DFT results

[r2SCAN+rVV10] Hf0.5Zr0.5O2 in the tetragonal P42/nmc phase with 6.25% calcium and 6.25% tungsten substitution on the cation sublattice, stress-free, one quasi-random Hf14Zr14Ca2W2O64 cell (remark: not checked against measurements; the tetragonal cell is distorted, and is tetragonal only on average): arithmetic mean of the Voigt and Reuss bulk moduli = 180 GPa, shear modulus (Voigt–Reuss–Hill average) = 59 GPa
[r2SCAN+rVV10] Mg/W co-substituted Pca2₁ ZrO2 (Mg on 3.12% of cation sites, W on 3.12% of cation sites), stress-free, one quasi-random Zr30MgWO64 cell (remark: not checked against measurements): arithmetic mean of the Voigt and Reuss bulk moduli = 198 GPa, shear modulus (Voigt–Reuss–Hill average) = 105 GPa
[r2SCAN+rVV10] ZrO2 (Pca2₁) doped with C at 6.25% of the cation sublattice, stress-free, one quasi-random Zr30C2O64 cell (remark: not checked against measurements): arithmetic mean of the Voigt and Reuss bulk moduli = 198 GPa, shear modulus (Voigt–Reuss–Hill average) = 94 GPa
[LDA] polar orthorhombic (Pca21) HfO2 with Ti on 18.8% of the cation sites, stress-free, one quasi-random Hf26Ti6O64 cell (remark: not checked against measurements; uncertain, as one strain is very soft): arithmetic mean of the Voigt and Reuss bulk moduli = 215 GPa, shear modulus (Voigt–Reuss–Hill average) = 113 GPa
[PBEsol] polar orthorhombic (Pca21) ZrO2 with Gd on 12.5% of the cation sites and Ta on 12.5% of the cation sites, stress-free, one quasi-random Zr24Gd4Ta4O64 cell (remark: not checked against measurements; uncertain, as one strain is very soft): arithmetic mean of the Voigt and Reuss bulk moduli = 190 GPa, shear modulus (Voigt–Reuss–Hill average) = 95 GPa
[PBEsol] Hf0.5Zr0.5O2 (Pca2₁) doped with Ti at 3.12% of the cation sublattice, stress-free, one quasi-random Zr16Hf15TiO64 cell (remark: not checked against measurements): arithmetic mean of the Voigt and Reuss bulk moduli = 205 GPa, shear modulus (Voigt–Reuss–Hill average) = 106 GPa
[HSE06] La–Ge co-doped polar o-phase Hf0.5Zr0.5O2 (Pca2_1) with La on 6.25% and Ge on 3.12% of cation sites, compensated by vacancies on 1.56% of O sites, stress-free, one quasi-random Zr15Hf14La2GeO63 cell (remark: not checked against measurements): arithmetic mean of the Voigt and Reuss bulk moduli = 191 GPa, shear modulus (Voigt–Reuss–Hill average) = 92 GPa
[r2SCAN+rVV10] monoclinic (P21/c) HfO2 with Al on 12.5% of the cation sites and compensating vacancies on 3.12% of the O sites, with the dopants filling adjacent cation planes in turn, normal to the polar phase's c axis, stress-free, Hf28Al4O62 cell (remark: not checked against measurements): arithmetic mean of the Voigt and Reuss bulk moduli = 207 GPa, shear modulus (Voigt–Reuss–Hill average) = 89 GPa
[r2SCAN] polar orthorhombic (Pca21) Hf0.5Zr0.5O2 with Sc on 6.25% of the cation sites and compensating vacancies on 1.56% of the O sites, stress-free, one quasi-random Hf15Zr15Sc2O63 cell (remark: not checked against measurements): arithmetic mean of the Voigt and Reuss bulk moduli = 211 GPa, shear modulus (Voigt–Reuss–Hill average) = 105 GPa
[r2SCAN] La–Ce co-doped polar o-phase Hf0.5Zr0.5O2 (Pca2_1) with La on 12.5% and Ce on 6.25% of cation sites, compensated by vacancies on 3.12% of O sites, stress-free, one quasi-random Hf13Zr13La4Ce2O62 cell (remark: not checked against measurements; the polar phase is strongly distorted): arithmetic mean of the Voigt and Reuss bulk moduli = 194 GPa, shear modulus (Voigt–Reuss–Hill average) = 85 GPa
[r2SCAN+rVV10] o-HfO2 (Pca2₁, polar) with 1.56% of O sites vacant and uncompensated, stress-free, Hf32O63 cell (remark: not checked against measurements): arithmetic mean of the Voigt and Reuss bulk moduli = 226 GPa, shear modulus (Voigt–Reuss–Hill average) = 120 GPa
[r2SCAN+rVV10] In-substituted m-phase ZrO2 (P21/c) with an In cation fraction of 6.25% and a compensating O-vacancy fraction of 1.56%, stress-free, one quasi-random Zr30In2O63 cell (remark: not checked against measurements): arithmetic mean of the Voigt and Reuss bulk moduli = 174 GPa, shear modulus (Voigt–Reuss–Hill average) = 89 GPa
[r2SCAN+rVV10] Ba-substituted m-phase HfO2 (P21/c) with a Ba cation fraction of 6.25% and a compensating O-vacancy fraction of 3.12%, stress-free, one quasi-random Hf30Ba2O62 cell (remark: not checked against measurements): arithmetic mean of the Voigt and Reuss bulk moduli = 194 GPa, shear modulus (Voigt–Reuss–Hill average) = 88 GPa
[r2SCAN+rVV10] polar Pca2₁ ZrO2 containing B on 6.25% of cation sites together with compensating O-site vacancies on 1.56% of O sites, stress-free, one quasi-random Zr30B2O63 cell (remark: not checked against measurements): arithmetic mean of the Voigt and Reuss bulk moduli = 199 GPa, shear modulus (Voigt–Reuss–Hill average) = 93 GPa
[PBEsol] polar Pca2₁ Hf0.5Zr0.5O2 containing Lu on 12.5% of cation sites together with compensating O-site vacancies on 3.12% of O sites, stress-free, one quasi-random Hf14Zr14Lu4O62 cell (remark: not checked against measurements): arithmetic mean of the Voigt and Reuss bulk moduli = 205 GPa, shear modulus (Voigt–Reuss–Hill average) = 87 GPa
[r2SCAN+rVV10] Hf0.5Zr0.5O2 (Pca2₁) doped with Ti at 9.38% of the cation sublattice, stress-free, one quasi-random Zr15Hf14Ti3O64 cell (remark: not checked against measurements): arithmetic mean of the Voigt and Reuss bulk moduli = 168 GPa, shear modulus (Voigt–Reuss–Hill average) = 105 GPa
[r2SCAN+rVV10] t-Hf0.5Zr0.5O2 (space group P42/nmc) co-doped with 6.25% Y and 6.25% Sc on cation sites plus 3.12% compensating V_O per O site, stress-free, one quasi-random Hf14Zr14Y2Sc2O62 cell (remark: not checked against measurements; the tetragonal cell is distorted, and is tetragonal only on average): arithmetic mean of the Voigt and Reuss bulk moduli = 198 GPa, shear modulus (Voigt–Reuss–Hill average) = 81 GPa
[PBEsol] Al/V co-substituted Pca2₁ HfO2 (Al on 6.25% of cation sites, V on 6.25% of cation sites), stress-free, one quasi-random Hf28Al2V2O64 cell (remark: not checked against measurements; uncertain, as one strain is very soft): arithmetic mean of the Voigt and Reuss bulk moduli = 170 GPa, shear modulus (Voigt–Reuss–Hill average) = 77 GPa
[r2SCAN+rVV10] Al–Ge co-doped polar o-phase HfO2 (Pca2_1) with Al on 12.5% and Ge on 6.25% of cation sites, compensated by vacancies on 3.12% of O sites, stress-free, one quasi-random Hf26Al4Ge2O62 cell (remark: not checked against measurements; the polar phase is strongly distorted; uncertain, as one strain is very soft): arithmetic mean of the Voigt and Reuss bulk moduli = 159 GPa, shear modulus (Voigt–Reuss–Hill average) = 53 GPa
[r2SCAN+rVV10] Hf0.5Zr0.5O2 in the tetragonal P42/nmc phase with 12.5% scandium and 12.5% tantalum substitution on the cation sublattice, stress-free, one quasi-random Hf12Zr12Sc4Ta4O64 cell (remark: not checked against measurements): arithmetic mean of the Voigt and Reuss bulk moduli = 152 GPa, shear modulus (Voigt–Reuss–Hill average) = 51 GPa
[HSE06] Sc/F co-substituted polar orthorhombic HfO2, Sc at 3.12% of the cation sublattice and F at 1.56% of the anion sublattice, stress-free, one quasi-random Hf31ScO63F cell (remark: not checked against measurements): arithmetic mean of the Voigt and Reuss bulk moduli = 219 GPa, shear modulus (Voigt–Reuss–Hill average) = 118 GPa
[LDA] Al-doped, O-deficient Pca2_1 ZrO2 with Al on 6.25% of cation sites and O vacancies on 1.56% (charge-compensating) plus 1.56% (uncompensated) of the O sites, stress-free, one quasi-random Zr30Al2O62 cell (remark: not checked against measurements; uncertain, as one strain is very soft): arithmetic mean of the Voigt and Reuss bulk moduli = 215 GPa, shear modulus (Voigt–Reuss–Hill average) = 94 GPa
[r2SCAN+rVV10] monoclinic (P21/c) HfO2 in which Zr takes 25% of the metal sites by successively filling neighbouring metal planes normal to the a axis of the polar structure, stress-free, Hf24Zr8O64 cell (remark: not checked against measurements): arithmetic mean of the Voigt and Reuss bulk moduli = 186 GPa, shear modulus (Voigt–Reuss–Hill average) = 102 GPa
[r2SCAN+rVV10] m-HfO2 (space group P21/c) with uncompensated oxygen vacancies at 4.69% of oxygen sites, stress-free, Hf32O61 cell (remark: not checked against measurements): arithmetic mean of the Voigt and Reuss bulk moduli = 175 GPa, shear modulus (Voigt–Reuss–Hill average) = 100 GPa
[r2SCAN] polar Pca2₁ HfO2 containing Al on 6.25% of cation sites together with compensating O-site vacancies on 1.56% of O sites, stress-free, one quasi-random Hf30Al2O63 cell (remark: not checked against measurements): arithmetic mean of the Voigt and Reuss bulk moduli = 199 GPa, shear modulus (Voigt–Reuss–Hill average) = 94 GPa
[r2SCAN+rVV10] ZrO2 in the tetragonal P42/nmc phase with 6.25% scandium and 6.25% tantalum substitution on the cation sublattice, stress-free, one quasi-random Zr28Sc2Ta2O64 cell (remark: not checked against measurements): arithmetic mean of the Voigt and Reuss bulk moduli = 192 GPa, shear modulus (Voigt–Reuss–Hill average) = 67 GPa
[LDA] polar Pca2₁ Hf0.5Zr0.5O2 containing Ga on 12.5% of cation sites together with compensating O-site vacancies on 3.12% of O sites, stress-free, one quasi-random Hf14Zr14Ga4O62 cell (remark: not checked against measurements): arithmetic mean of the Voigt and Reuss bulk moduli = 201 GPa, shear modulus (Voigt–Reuss–Hill average) = 85 GPa
[r2SCAN+rVV10] lanthanum and fluorine co-doped monoclinic ZrO2 (P21/c) with cation-site and anion-site dopant fractions of 6.25% and 3.12% respectively, stress-free, one quasi-random Zr30La2O62F2 cell (remark: not checked against measurements): arithmetic mean of the Voigt and Reuss bulk moduli = 154 GPa, shear modulus (Voigt–Reuss–Hill average) = 84 GPa
[r2SCAN+rVV10] polar orthorhombic (Pca21) HfO2 with Ti on 6.25% of the cation sites, stress-free, one quasi-random Hf30Ti2O64 cell (remark: not checked against measurements): arithmetic mean of the Voigt and Reuss bulk moduli = 214 GPa, shear modulus (Voigt–Reuss–Hill average) = 118 GPa
[HSE06] Ca-doped, O-deficient Pca2_1 ZrO2 with Ca on 3.12% of cation sites and O vacancies on 1.56% (charge-compensating) plus 3.12% (uncompensated) of the O sites, stress-free, one quasi-random Zr31CaO61 cell (remark: not checked against measurements): arithmetic mean of the Voigt and Reuss bulk moduli = 200 GPa, shear modulus (Voigt–Reuss–Hill average) = 96 GPa
[HSE06] Sc/H co-substituted polar orthorhombic HfO2, Sc at 3.12% of the cation sublattice and H at 1.56% of the anion sublattice, stress-free, one quasi-random Hf31ScO63H cell (remark: not checked against measurements): arithmetic mean of the Voigt and Reuss bulk moduli = 219 GPa, shear modulus (Voigt–Reuss–Hill average) = 117 GPa
[r2SCAN+rVV10] La-doped, O-deficient Pca2_1 Hf0.5Zr0.5O2 with La on 6.25% of cation sites and O vacancies on 1.56% (charge-compensating) plus 3.12% (uncompensated) of the O sites, stress-free, one quasi-random Hf15Zr15La2O61 cell (remark: not checked against measurements): arithmetic mean of the Voigt and Reuss bulk moduli = 198 GPa, shear modulus (Voigt–Reuss–Hill average) = 100 GPa